DFT (PBEsol) gives wurtzite AlN co-doped with Ca (16.7% of cation sites) and Hf (16.7% of cation sites) ((0001) film at -3% biaxial strain, one quasi-random Al32Ca8Hf8N48 cell, single domain) (remark: the same calculation in r2SCAN+rVV10 missed its lab check) a piezoelectric constant d33,f of a clamped film (along its normal) of 4.04 pm/V.